Simulation summary

formula	system	method	remark	Mo 3d5/2 core-electron binding energy (CEBE) from E_F on a scale anchored to one measured line [eV]	XPS chemical shift of Mo 3d5/2 from the substrate component [eV]
bare Mo(110)	surface Mo atom (bonded to H and 10 Mo, and to 2 C of the adsorbate; 0.1 Å above the adsorbate-free surface's top heavy atom) beside the adsorbed product of the step Et* → CH2=CH2* + H* (earlier: Et is adsorbed alone), coverage 0.89 per nm²	PBEsol ΔSCF on r2SCAN+rVV10 geometries	the product may have lower forms	227.86	-0.04